Compound  Space group  System  Method  Work function [eV]
TiPtZn2  Cmcm  (021) surface  r2SCAN  4.42
Ni3Ir2 intermetallic  R-3m  (01-15) facet  r2SCAN  5.17
SrBi3 intermetallic  Pm-3m  (100) facet  r2SCAN  4.08
Fe4Pt5 intermetallic  I4/mmm  (411) facet  r2SCAN  4.81
Zr2NiAl3 intermetallic  R-3m  (02-21) facet  r2SCAN  3.94
BaRhSn4 intermetallic  Cmcm  (010) facet  RPBE  3.83
CaSmGa intermetallic  P63/mmc  (10-11) facet  r2SCAN  2.63
CaIn3  Pm-3m  (211) surface  r2SCAN+rVV10  3.63